rMS-RPBEl gives the (010) facet of monoclinic Ga3Al2NP4 (No. 8) (3.7 Å slab) (remark: doubtful: it includes the strain energy of another functional's geometry) a specific surface energy of 0.50 J/m².
DFT-PBEsol gives neutral Rh_{Co} in tetragonal Rh2CoAl3 (No. 123) (24-site supercell) a density of states within about 0.4 eV of the Fermi energy of 0.329 states/eV per atom, an electron spin polarization in an energy window around EF of 3.23 %, a total spin magnetic moment of the cell of 0.369 μ_B and a maximum local spin moment of 0.189 μ_B.
DFT (LDA) gives Sn7Ge2Si7 (P2) a density of states within about 0.4 eV of the Fermi energy of 0.047 states/eV per atom.
DFT-PBEsol gives MgMo2Ni2Rh (I4mm) a theoretical energy band gap of 0.00 eV.